{"formula": "underdense amorphous InGaZnO4 of density 4.75 g/cm³", "case": "O atom (bonded to 1 In and 2 Ga; 2.80 Å from the defect) at an O vacancy holding one H (charge +1; as H on metal; the missing O was bonded to 2 In and 1 Ga; nearest metals Ga at 1.8 Å, In at 2.3 Å, In at 2.7 Å, Zn at 3.2 Å and In at 3.5 Å)", "xc": "LAK on r2SCAN geometries", "remark": "such values missed their lab check; a learned potential made the glass", "¹⁷O C_Q [MHz]": 5.07}